Computed values

compound & space group & functional & remark & result \\
\hline
cubic Hf3 Ni1 & Pm$\bar{3}$n, no. 223 & r2SCAN meta-GGA & elastically unstable & density 13.1 g/cm³ \\
tetragonal Nb1 Sn2 Ti5 & P$\bar{4}$m2, no. 115 & r2SCAN meta-GGA & - & states at Fermi level with spin-orbit coupling 0.91 per eV per atom \\
triclinic Hf2 N2 O1 & P1, no. 1 & r2SCAN meta-GGA & - & electrons per atom (filled shells, Hf 5d) 1.9; band centre from the valence band top (filled shells, Hf 5d) -3.28 eV; electrons per atom (filled shells, O 2p) 5.0; band centre from the valence band top (filled shells, O 2p) -4.02 eV; electrons per atom (filled shells, N 2p) 4.2; band centre from the valence band top (filled shells, N 2p) -2.13 eV \\
tetragonal Ag5 Ca1 La4 & P4/mmm, no. 123 & r2SCAN meta-GGA & - & interband ε2 (0.5 eV) 61; interband ε2 (0.75 eV) 39; interband ε2 (1 eV) 24; interband ε2 (1.25 eV) 18; interband ε2 (1.5 eV) 13; interband ε2 (2 eV) 11 \\
monoclinic CH$_{6}$O$_{8}$P$_{2}$Pu & P2$_{1}$/c, no. 14 & r²SCAN+rVV10 & - & field gradient Vzz (C) -0.34 ×10²¹ V/m²; field gradient's asymmetry (C) 0.27 \\
rhombohedral Ga4 Ni2 Zn1 & R$\bar{3}$m, no. 166 & r2SCAN meta-GGA & - & states at the Fermi level per eV per atom of its element (Ni 3d) 0.42; states at the Fermi level per eV per atom of its element (Zn 3d) 0.009; states at the Fermi level per eV per atom of its element (Ga 4s) 0.058; states at the Fermi level per eV per atom of its element (Ga 4p) 0.38 \\
orthorhombic Al1 Ge1 Pd4 & Pmc2$_{1}$, no. 26 & r2SCAN meta-GGA & - & reflectance (450 nm) 50 %; reflectance (550 nm) 57 %; reflectance (633 nm) 62 %; reflectance (650 nm) 62 % \\
monoclinic Co1 Cs3 F8 K3 & C2/m, no. 12 & HSE06 hybrid DFT & - & sizes of the largest moments within atomic spheres (Co) 2.69 μB \\